When a C atom (in a molecule with no bond to the surface; bonded to 3 H and C; one of 4 alike) of intact adsorbed Zr(NEtMe)4 on α-cristobalite SiO2(101) with OSiMe3 and OH coverages of 2.4 and 2.4 nm⁻² (adsorbate coverage of 0.61 per nm²) is calculated with r2SCAN on r2SCAN+rVV10 geometries (remark: one of several forms of this termination), the ground-state Bader charge of C is 0.06 e, the Bader charge of C with the core hole (hole charge included) is -1.09 e, the extra electrons in the adsorbate's Bader volumes with the core hole relative to the ground state (overestimate of charge transfer) is 0.05 and the peak-to-peak variation of the initial-state carbon 1s shift among like atoms is 0.43 eV.
We ran r2SCAN on r2SCAN+rVV10 geometries on a C atom (bonded to 2 H and 2 C) of intact adsorbed (3-aminopropyl)triethoxysilane on hydroxylated (-111) surface of monoclinic ZrO2 with 4.5 bridging OH groups per nm² (adsorbate coverage of 0.75 per nm²) (remark: a bond of the surface opens) and found that its ground-state Bader charge of C is 0.04 e, its Bader charge of C with the core hole (hole charge included) is -1.06 e and its extra electrons in the adsorbate's Bader volumes with the core hole relative to the ground state (overestimate of charge transfer) is 0.11.
When a C atom (bonded to 3 H and C; one of 6 alike) of intact adsorbed SiH2(NHtBu)2 on non-crystalline InGaZnO4 carrying 6.9 OH per nm² of surface (adsorbate coverage of 0.43 per nm²) is calculated with r2SCAN on r2SCAN+rVV10 geometries (remark: one small patch, and a learned potential made the glass; the surface is metastable, as it has a lower form; a bond of the surface opens), the ground-state Bader charge of C is 0.01 e, the Bader charge of C with the core hole (hole charge included) is -1.07 e, the extra electrons in the adsorbate's Bader volumes with the core hole relative to the ground state (overestimate of charge transfer) is 0.09 and the peak-to-peak variation of the initial-state carbon 1s shift among like atoms is 0.58 eV.
We ran r2SCAN on r2SCAN+rVV10 geometries on a C atom (in CO; bonded to O, and to Ir of the surface) of the adsorbed product of the step Ni(CO)4 → Ni(CO)3* + CO* on adsorbate-free Ir(111) (adsorbate coverage of 0.98 per nm²) (remark: the product may have lower forms) and found that its ground-state Bader charge of C is 1.00 e, its Bader charge of C with the core hole (hole charge included) is 0.31 e and its extra electrons in the adsorbate's Bader volumes with the core hole relative to the ground state (overestimate of charge transfer) is 1.13.